Simulation summary

compound; case; functional; remark; e²Qq/h of ¹¹⁵In [MHz]; spin-up minus spin-down electron count in the atom's Voronoi cell [electrons]
cubic In₂O₃; In-site Zn complexed with In-site Al, charge 0, spin 1/2, on the In site with 6 O at a mean 2.18 Å and the In site with 6 O at a mean 2.19 Å, about C1 symmetry, nucleus: In with 6 O at 2.13 to 2.35 Å, 2.35 Å from the atom with the most spin; r²SCAN on HSE06 geometries; a lower, rearranged state exists; 175; -0.005